Calculated properties

HSE run on Ta2Mo in No. 12 finished: calculated band gap = 0.00 eV
GGA-PBEsol run on Au5Ag6Cu in No. 71, (001) face, 12.0 Å slab finished: calculated band gap = 0.00 eV
HISS+SOC run on LaBiO3 in No. 14, (010) face, 12.7 Å slab (remark: doubtful: the cells may differ in a second way, such as a distortion that only some of them made, so their differences needn't come from the stated change) finished: calculated band gap = 3.58 eV
HSE run on W2Cr, (101) film, parent-cubic {310} orientation, thickness of about 12 Å, with replacement of the outermost tungsten by silicon finished: calculated band gap = 0.00 eV
HSE run on Sc6RuSe2 in No. 189 finished: calculated band gap = 0.00 eV
r²SCAN run on AgTlS in No. 62, (010) face, 8.7 Å slab finished: calculated band gap = 1.75 eV
HSE run on RbSe in No. 189 finished: calculated band gap = 1.97 eV
DFT-LDA run on ordered Ti2TaMo0.5W0.5Al8 in No. 6 finished: calculated band gap = 0.00 eV
PBEsol+SOC run on NaCl-type CdTe finished: calculated band gap = 0.00 eV [measured: CdTe (zincblende, F-43m): band gap 1.56 eV (300 K)]
optPBE-vdW run on Ta2Co2AlSb in No. 122, (110) face, 10.2 Å slab finished: calculated band gap = 0.00 eV
HSE run on ordered Hf0.8Ti0.2C in No. 87, (100) face, 14.4 Å slab finished: calculated band gap = 0.00 eV
HSE run on Ga5N2P2As in No. 44 finished: calculated band gap = 1.26 eV
HSE03 run on BaSnNb2O8 in No. 12, (100) face, 13.5 Å slab finished: calculated band gap = 2.60 eV
HSE run on ThZrTiO6 in No. 8, (010) face, 7.8 Å slab finished: calculated band gap = 5.05 eV
GGA-PBEsol run on Ca3Mg4Y2, (0001) film, film thickness ~10 Å, plane indexed on the ordered lattice, Na replacing the outermost Ca atoms finished: calculated band gap = 0.00 eV
HSE run on Mg4In2N in No. 141, (110) face, 7.7 Å slab finished: calculated band gap = 0.00 eV
r²SCAN+SOC run on YHfPt4Ga2 in No. 187 finished: calculated band gap = 0.00 eV
HSE run on V2Mo in No. 139, (110) face, 8.5 Å slab finished: calculated band gap = 0.00 eV
r²SCAN run on NbGe in No. 198, (001) face, 7.6 Å slab finished: calculated band gap = 0.00 eV
r²SCANh run on In3Ga3PAs5 in R3 (remark: doubtful) finished: calculated band gap = 0.59 eV
HSE run on Tl2ReCl2Br4 in C2/m, (001) surface, 5.9 Å film (remark: not the ground state) finished: calculated band gap = 2.53 eV
HSE12s run on ordered Cd0.5Zn0.5Te in No. 26, (110) face, 7.7 Å slab finished: calculated band gap = 2.39 eV
r²SCAN+rVV10 run on FeNi5 in No. 123, (110) face, 3.5 Å slab finished: calculated band gap = 0.00 eV
HSE run on YIn2GaAl3N7 in No. 8 finished: calculated band gap = 2.50 eV